Computed values

According to HSEsol, La8AuZn2 [P-1] has an electronic DOS in a window of about ±0.4 eV centered on the Fermi energy of 0.856 states/eV per atom.
According to DFT-r2SCAN, La2Pd6Zn (0001) [P-3m1] (11.7 Å thick film) has an electronic DOS in a window of about ±0.2 eV centered on the Fermi energy of 0.170 states/eV per atom.
At the PET-OMAD-S (machine-learned potential) level, Ag substituting for Au (next to 8 Au and 6 Mg) in Mg2Au4Sn [C2/m] (1 in 24) shows a substitution energy E_sub of 0.1 eV.
At the DFT-HSE06 level, the (100) surface of Zr2MoN3 [C2/m] (11.4 Å film) (remark: doubtful: it includes the strain energy of another functional's geometry) shows a surface energy per unit area of 2.6 J/m².
At the PET-MAD-S 1.6 (machine-learned potential) level, ordered HgS0.4Se0.4Te0.2 [I-4m2] shows an elastic constant C44 of 19.92 GPa, a νH of 0.371, an aggregate compressional wave velocity VP of 2.904 km/s, an aggregate shear-wave velocity VS of 1.315 km/s and a ΘD (elastic) of 143.2 K.
According to DFT-r2SCAN, VRuRhZn [F-43m] has a V/N of 13 A^3/atom.
At the PET-OMAD-S+D3(BJ) (machine-learned potential) level, Sb2SeTe2 [P-1] shows a VRH shear modulus G of 20.84 GPa, an aggregate Young's modulus Y (VRH) of 54.63 GPa and a νH of 0.311.
According to DFT-r2SCAN, PtSbSe (110) [Pmn21] (9.6 Å thick film) has a surface energy per unit area of 0.4 J/m².